DFT results

| formula | system | theory | Ge-Cl distance at the transition state (a bond that the reaction forms) [Å] | Ge-H distance at the transition state (a bond that the reaction forms) [Å] | scissile Cl–H bond length in the transition structure [angstrom] | scissile Ge–Ge bond length in the transition-state geometry [angstrom] | transition-state imaginary frequency ν‡ (lower limit) [cm^-1] |
|---|---|---|---|---|---|---|---|
| dimerized Ge(100)-(2×1) with one terminal Ge-H bond per dimer atom | etch step (*Ge)2(*GeH)GeCl + HCl(g) → (*Ge)2GeCl2 + *GeH2 (HCl breaking the Ge-Ge dimer bond), cell area 1.28 nm² | r²SCAN+rVV10 | 3.23 | 1.79 | 1.92 | 3.12 | 686 |